Computed values

Formula, Symmetry, System, Functional, Remark, E_f [eV per atom], lab value
LaAlO3, P3m1, -, LAK, doubtful: it includes the strain energy of another functional's geometry, -3.0, "LaAlO3 (perovskite, R-3c): formation enthalpy -1801.6 kJ/mol (298 K)"
pyrite-type CdS2, Pa-3, -, rSCAN, -, -0.5, -
SbNbBi2F2, P-6m2, -, MS2, doubtful: it includes the strain energy of another functional's geometry, -0.7, -
GeSb, "F-43m, cubic", -, PBE, -, 0.3, -
Pb3ZrHf2O9, "P-3m1, trigonal", -, r²SCAN+rVV10, -, -2.8, -
MnSbTe3, "C2/m, monoclinic", -, LDA, -, 0.0, -
Ti2ZnN2, "P4mm, tetragonal", -, PBE, -, -0.8, -
matlockite-type BaFBr, -, -, PBE, -, -3.2, -
AlTaO4, "P2/c, monoclinic", -, PBE, -, -2.9, -
Al6P4SbAs, Cm, -, PBE, doubtful: it includes the strain energy of another functional's geometry, -0.5, -
Ba5MoMn4O15, "Cmmm, orthorhombic", -, PBE+U, -, -2.5, -
ordered Sn0.5Ge0.5Se0.5Te0.5, -, two-dimensional crystal, rev-vdW-DF2, -, -0.2, -
CdSiSe2, "P-6m2, hexagonal", -, rev-vdW-DF2, -, 0.0, -
ordered Ge0.5Sn0.5O2, "Cmmm, orthorhombic", -, r2SCAN, -, -1.9, -
NdSn2Pb, "P4/mmm, tetragonal", -, PBE, -, -0.5, -
Sr2FeSO6, "Fm-3m, cubic", -, PBEsol, -, -1.9, -